Calculated properties

According to r2SCAN, LiRhTe₂ (No. 166) has a lowest optical phonon at the zone centre (negative if imaginary) of 93.15 cm⁻¹.